{"formula": "ReIr5", "sg": "Cmmm", "xc": "DFT-HSE06", "remark": "without LO-TO splitting", "ω_max(Γ) [cm-1]": 218}
{"formula": "Nb₅W", "sg": "#65", "xc": "DFT-PBEsol", "remark": "without LO-TO splitting", "ω_max(Γ) [cm-1]": 212}
{"formula": "2H-aluminum nitride", "xc": "DFT-HSE06", "calculated band gap [eV]": 5.6, "observed": "band gap 6.1 eV"}
{"formula": "Hf₂SSeSnTe₄", "sg": "#1", "xc": "rVV10", "formation energy from the elements [eV per atom]": -0.7}
{"formula": "CdK₂SiTe₄", "sg": "#121", "case": "+3.6% shear strain between [110] and [001]", "xc": "DFT-PBEsol", "lowest zone-center optical phonon frequency (negative if imaginary) [cm-1]": 39.87}
{"formula": "zinc-blende ZnSe", "sg": "F-43m", "case": "+1.5% uniaxial strain along [111]", "xc": "PBEsol+U", "calculated direct gap Eg,dir [eV]": 1.278, "observed": "ZnSe (F-43m): band gap 2.7 eV (p-type)"}
{"formula": "Sc3S2", "sg": "R-3m", "case": "+2.4% uniaxial strain along [0001]", "xc": "SCAN+rVV10", "electronic DOS in a window of about ±0.2 eV centered on the Fermi energy [states/eV per atom]": 0.846}
{"formula": "LaMnCoP2", "sg": "I-4m2", "case": "on the lattice of SrMnCoP2", "xc": "PET-OMat-S (machine-learned potential)", "remark": "without LO-TO splitting", "ω_max(Γ) [cm-1]": 394}
{"formula": "IKO₆Pt", "sg": "#149", "xc": "rev-vdW-DF2", "remark": "doubtful: it includes the strain energy of another functional's geometry", "formation energy from the elements [eV per atom]": -0.9}
{"formula": "AgBaCaCu", "sg": "#38", "xc": "r2SCAN+SOC", "electronic DOS in a window of about ±0.2 eV centered on the Fermi energy [states/eV per atom]": 0.621, "mean magnitude of the group velocity on the Fermi surface [10⁵ m/s]": 4.397}
{"formula": "Cd₂N₄PTl", "sg": "#31", "xc": "DFT (LDA)", "remark": "doubtful: it includes the strain energy of another functional's geometry", "formation energy from the elements [eV per atom]": -0.1}
{"formula": "AlHfNb", "sg": "#74", "xc": "HSEsol", "mean atomic volume [A^3/atom]": 18}
{"formula": "RbMgSbCl6", "sg": "P312", "case": "on the lattice of RbMgSbBr6", "xc": "DFT-HSE06", "calculated direct gap Eg,dir [eV]": 4.371}
{"formula": "PtRh", "sg": "#129", "xc": "HSE12", "calculated band gap [eV]": 0.0}
{"formula": "Ga2BAlN3As", "sg": "Pm", "xc": "SevenNet-l3i5 (machine-learned potential)", "formation energy from the elements [eV per atom]": -0.5}
{"formula": "GeIn₂SnSr₃", "sg": "#44", "case": "on the lattice of Sr3Al2SnGe", "xc": "r2SCAN+SOC", "electronic DOS in a window of about ±0.2 eV centered on the Fermi energy [states/eV per atom]": 0.268}
{"formula": "BrI₂Sc", "sg": "#12", "xc": "HSE06+D3", "mean atomic volume [A^3/atom]": 36}
{"formula": "AgMnO₂", "sg": "#12", "case": "+2% biaxial strain in the (100) plane", "xc": "DFT-HSE06", "remark": "not the ground state; without LO-TO splitting", "ω_max(Γ) [cm-1]": 655}
{"formula": "aluminum niobate", "sg": "#119", "xc": "DFT-r2SCAN", "a-axis length [Å]": 3.803, "c [Å]": 9.462, "theoretical density [g/cm³]": 4.463, "⟨dNN⟩ [Å]": 1.924, "minimum distance from Al to its nearest neighbors [Å]": 1.905, "longest Al–neighbour distance in the first coordination sphere [Å]": 1.937}
{"formula": "SeTe₃Zn₄", "sg": "#160", "xc": "PET-OMAD-S (machine-learned potential)", "Hill-averaged shear modulus GH [GPa]": 23.86, "Hill-averaged Young's modulus [GPa]": 61.93, "elastic stiffness coefficient c11 [GPa]": 89.02, "elastic stiffness coefficient c12 [GPa]": 34.97, "elastic stiffness coefficient c13 [GPa]": 29.30, "elastic stiffness coefficient c33 [GPa]": 94.86}
{"formula": "IrRh2P3I5Cl", "sg": "Cm", "xc": "r2SCAN+D3(BJ)", "mean separation ⟨d⟩ between rhodium and its 6 closest neighbors [Å]": 2.539, "mean separation ⟨d⟩ between iridium and its 6 closest neighbors [Å]": 2.522}
{"formula": "Rb2AuInBr4", "sg": "P2/m", "xc": "DFT-r2SCAN", "calculated band gap [eV]": 2.8}
{"formula": "AuCdCuGeS₃Te", "sg": "#1", "case": "at 2 GPa", "xc": "DFT-r2SCAN", "lowest zone-center optical phonon frequency (negative if imaginary) [cm-1]": 38.88}
{"formula": "AuCu", "sg": "#187", "xc": "DFT-HSE06", "calculated band gap [eV]": 0.0}